1. wurtzite AlN in P63mc, Ga on Al's site next to Zr on Al's site, charge 0, spin 1/2, about Cs symmetry, nucleus: Al with 4 N at 1.85 to 1.90 Å, 3.21 Å from the atom with the most spin, mean of 2 alike: DFT-HSE06 (remark: the sign means little, as η is near 1) aluminum-27 nuclear quadrupole coupling eQV_zz/h 2.28 MHz, asymmetry parameter η 0.94
2. α-Al2O3 in R-3c, Ga on Al's site next to a vacancy of Al, charge -2, spin 1/2, about C1 symmetry, nucleus: Al with 6 O at 1.83 to 2.00 Å, 2.0 Å from the atom with the most spin: DD-PBE0 on HSE06 geometries aluminum-27 nuclear quadrupole coupling eQV_zz/h 5.27 MHz, Voronoi atomic spin population ρ -0.006 electrons
3. ordered Hf₀.₅Zr₀.₅O₂ in #7, Al(Zr)-W(Hf) pair, polar orthorhombic phase, Hf and Zr in alternate (001) planes, charge -3, spin 1, about C1 symmetry, nucleus: Al with 6 O at 1.83 to 2.09 Å, part of the defect, 3.66 Å from the atom with the most spin: PBEsol on HSE06 geometries aluminum-27 nuclear quadrupole coupling eQV_zz/h -6.11 MHz, Voronoi atomic spin population ρ 0.010 electrons
4. rutile SnO₂, Al(Sn)-Nb(Sn) pair, charge +1, spin 1/2, about Cs symmetry, nucleus: Al with 6 O at 1.90 to 2.17 Å, part of the defect, 2.03 Å from the atom with the most spin: DD-PBE0 on HSE06 geometries aluminum-27 nuclear quadrupole coupling eQV_zz/h 5.71 MHz, Voronoi atomic spin population ρ -0.008 electrons
5. α-quartz GeO₂, Al(Ge)-Hᵢ pair, charge +1, spin 1/2, about C1 symmetry, nucleus: Al with 4 O at 1.69 to 1.82 Å, part of the defect, 1.82 Å from the atom with the most spin: DFT-HSE06 (remark: HSE06, which gave the structure, may spread the hole too far) aluminum-27 nuclear quadrupole coupling eQV_zz/h -15.9 MHz, asymmetry parameter η 0.23, Voronoi atomic spin population ρ -0.014 electrons, site-projected net spin of s character (PAW sphere) -0.003 electrons, p-projected spin magnetization within the atom's PAW sphere -0.008 electrons, d contribution to the site's PAW-sphere spin magnetisation -0.003 electrons
6. cubic Y₂O₃, Al(Y)-Hf(Y) pair, charge 0, spin 1/2, on the Y site with 6 O at a mean 2.28 Å and the Y site with 6 O at a mean 2.28 Å, about C1 symmetry, nucleus: Al with 4 O at 1.81 to 1.88 Å, part of the defect, 3.37 Å from the atom with the most spin: DD-PBE0 on HSE06 geometries aluminum-27 nuclear quadrupole coupling eQV_zz/h 14.0 MHz, Voronoi atomic spin population ρ 0.003 electrons
7. tetragonal SrTiO3 in I4/mcm, Al on Ti's site next to a vacancy of O, charge +2, spin 1/2, on the O site with 4 Sr and 2 Ti at a mean 2.49 Å, about C1 symmetry, nucleus: Al with 5 O at 1.78 to 1.85 Å, part of the defect, 1.84 Å from the atom with the most spin: PBEsol on HSE06 geometries (remark: some of the distortion may be the host's own) aluminum-27 nuclear quadrupole coupling eQV_zz/h 5.44 MHz, Voronoi atomic spin population ρ -0.010 electrons